First-principles data

Crystal, System, Method, Remark, Result
InGaZnO4 with an amorphous structure, "Zn atom (neighbours O at 1.96, 1.98, 2.06, 2.16 and 2.27 Å; nearest metal Ga at 2.95 Å; 2.64 Å from the defect) at interstitial H (charge +1; as a hydroxyl; nearest metals Ga at 2.3 Å, Zn at 2.6 Å, In at 2.8 Å, In at 2.9 Å and In at 3.0 Å)", LAK ΔSCF on r2SCAN geometries, "not checked against measurements; a learned potential made the glass; includes a lasting rearrangement of the glass; without the cell's charged background, about 0.2 eV higher per unit of positive charge", core-level Zn 2p binding-energy shift (relative to its element's mean in the defect-free film) -0.27 eV
amorphous ternary oxide containing indium and zinc in a mole ratio of 1 to 3, "Zn atom (neighbours O at 1.94, 1.96, 1.98 and 2.02 Å; nearest metal Zn at 2.92 Å), no defects, quench #2", LAK ΔSCF on r2SCAN geometries, not checked against measurements; a learned potential made the glass, core-level Zn 2p binding-energy shift (relative to its element's mean in the defect-free film) 0.13 eV
wurtzite zinc(II) oxide, "O-site Br (Br(O)), charge +1, atom: Zn with 3 O at 1.92 to 1.93 Å and 1 Br at 2.46 Å, 2.5 Å from the defect", HSE06 ΔSCF on r2SCAN geometries, "such values missed their lab check, which had only other elements", core-level Zn 2p binding-energy shift (relative to the perfect crystal) 0.96 eV